Calculated properties

Formula & Space group & Case & Theory & Remark & Result \\
\hline
β-Ga₂O₃ & C2/m & substitutional chlorine on the oxygen site next to substitutional calcium on the gallium site (ClO–CaGa), charge +1, spin 1/2, on the O site with 3 Ga at a mean 1.91 Å and the Ga site with 6 O at a mean 2.00 Å, about C1 symmetry, nucleus: Ca with 5 O at 2.11 to 2.36 Å and 1 Cl at 2.55 Å, part of the defect, 2.36 Å from the atom with the most spin & r2SCAN on HSE06 geometries & the sign means little, as η is near 1 & ⁴³Ca nuclear quadrupole coupling constant -4.05 MHz \\
amorphous In-Ga-Zn-O (In:Ga:Zn = 3:1:1) & - & O atom (of a hydroxyl; neighbours In at 2.17 Å (which has 5 O), In at 2.37 Å (6 O), In at 2.55 Å (6 O); H at 0.993 Å; 0.99 Å from the defect) at interstitial H (charge +1; as a hydroxyl; nearest metals In at 2.4 Å, Zn at 2.6 Å, In at 2.6 Å, In at 2.9 Å and Ga at 3.0 Å), smeared by 1 eV, energy axis anchored to the peak position measured for ZnO & r2SCAN with a full core hole & such values missed their lab check; a learned potential made the glass & O K-edge absorption onset at a cross section of 0.25 Mb 532.71 eV; intensity-weighted mean energy of the O K-edge absorption (528–548 eV) 539.12 eV; photon energy of the 1st of 2 absorption maxima at the oxygen K edge 538.1 eV; energy of the 2nd of 2 peaks in the O K-edge XANES 545.9 eV \\
bare Mo(110) & - & Si atom (bonded to 2 H, and to 4 Mo of the surface) of intact adsorbed SiH2, coverage 0.89 per nm² & r2SCAN ΔSCF on r2SCAN+rVV10 geometries & not checked against measurements; at best metastable, as a reacted form is lower & XPS chemical shift of Si 2p3/2 vs. Si bonded to 2 H in SiH₂(g) (adsorbate-free surface work function added) -4.55 eV; Si 2p3/2 binding-energy shift excluding final-state relaxation, with the pre-adsorption surface work function added (reference: Si bonded to 2 H in gas-phase SiH₂) -0.18 eV; final-state (FS) term of the Si 2p3/2 CLS (ref. Si bound to 2 H in SiH₂ gas, adsorbate-free surface WF added) -4.37 eV \\
wurtzite AlN & - & hydrogen interstitial next to substitutional titanium on the aluminum site (Hᵢ–Ti_Al), charge -2, spin 1, about Cs symmetry, nucleus: Ti with 1 H at 1.76 Å and 4 N at 2.11 to 2.19 Å, part of the defect and with the most spin & PBEsol on HSE06 geometries & transition-metal guests' couplings missed their lab check; much of the isotropic part may be the PAW potential's error; the orbital term is left out, and may be large & isotropic hyperfine parameter a for ⁴⁷Ti 21.7 MHz \\
O vacancy with added H and OH near the interface of SiO2 on Si(001) (model 3) & - & at a depth of 5.6 Å in amorphous SiO₂ from interface 1 & HISS & one site in one model; a lower structure may be missing; not checked against measurements & passivation reaction energy (negative if exothermic) exchanging atoms with H₂ molecules and O₂ molecules at a Fermi level at mid-gap of Si -5.41 eV; passivation reaction energy (negative if exothermic) from H2O (Fermi level at mid-gap of Si) -2.65 eV \\
NiSi(010) (Pnma, b < a and b < c) with 10.6 O atoms per nm² adsorbed on the clean surface & - & simulation cell with a 1.13 nm² cross-section parallel to the surface & r2SCAN+rVV10 & a rebuilt layer, which a real surface needn't reach; the starting surface has a lower form & mean net atomic charge (Bader) before modification, surface Si that gains 3 added O neighbours 0.29 e; Q_Bader (mean, after modification) of surface Si bonded to 3 added O 2.65 e; mean Si–Ni back-bond length before modification, for back bonds that stay intact, surface Si bonded to 3 of the added O 2.412 Å; mean d(Si–Ni) of intact back bonds, post-modification, surface Si with 3 added O 2.544 Å \\
InSb (F-43m) with Te on 1.56% of the Sb sites (2.3×10²⁰ cm⁻³) & - & periodic array of neutral dopants, at the undoped r2SCAN+rVV10 lattice, no spin-orbit coupling & LAK on r2SCAN geometries & not checked against measurements & electron Fermi energy (EF − Ec) from the unperturbed host band structure at the same carrier concentration 0.763 eV; DOS at the Fermi level in the rigid-band approximation (undoped host, same electron density) 1.9e+21 per eV per cm³ \\
zinc-blende SiC & - & substitutional chlorine on the carbon site (ClC), total magnetization (μB): 1 for q = +2, 0 for q = +1 & HSE06 hybrid DFT & - & total mass-weighted distortion ΔQ (+2/+1) 0.27 amu^½ Å; largest atomic displacement between the +2 and +1 charge states 0.02 Å \\